Computed values

At the PET-OMat-S (machine-learned potential) level, the neutral point defect V(Pt) (next to 4 Cu, 5 Pt and 3 Y) in Y2Pt5Cu5 [Pmmm, no. 47] (24-atom cell, from the pure elements) shows a ΔEf of 1.51 eV.
At the DFT-PBEsol level, the (100) surface of Sc5SiSe4 [I4/m] (8.6 Å film) shows a near-Fermi-level density of states (DOS, window half-width ≈ 0.2 eV) of 0.505 states/eV per atom.